Simulation summary

ordered HgSe0.125Te0.875 (Pmm2), -1.2% biaxial strain in the (001) plane; r²SCAN; longest distance from Te to its first shell of neighbours 2.853 Å; strain normal to the (001) plane 1.689 %
ordered RbMg0.5Hg0.5F3 (Fm-3m); PET-MAD-S 1.6 (machine-learned potential); volume 16 Å³ per atom
Ba2OHI (C2/m); r²SCAN; volume 29 Å³ per atom
ordered In0.2Ga0.2Al0.6Sb (Cm), +1.6% biaxial strain in the (001) plane, other dimensions held; r2SCAN+rVV10; calculated band gap 0.9 eV
ordered TaRhAs0.75P0.25 (Pm); r2SCAN+rVV10; density of states within about 0.4 eV of the Fermi level 0.523 states/eV per atom
LiMgBi (Cmcm); LDA; density of states within about 0.2 eV of the Fermi level 0.433 states/eV per atom
TaSe5 (Cmcm), +0.5% biaxial strain in the (100) plane; rVV10; volume 26 Å³ per atom
CdMnSn (P4/nmm); HSE06 (remark: not the ground state); calculated band gap 0.0 eV